First-principles data

Within r2SCAN on HSE06 geometries, the Si–vacancy complex ($\mathrm{Si_{Al}}$–$\mathrm{V_{N}}$) in wurtzite aluminum nitride in P6$_3$mc, No. 186 (charge -3, spin 1/2, about Cs symmetry, nucleus: N with 4 Al at 1.80 to 2.17 Å, 2.97 Å from the atom with the most spin) (remark: in a test radical the isotropic part was over 25% off the all-electron value) is found to have an isotropic ¹⁴N hyperfine coupling a of 7.86 MHz and an axial ¹⁴N hyperfine coupling b (A∥ = a + 2b) of 1.53 MHz.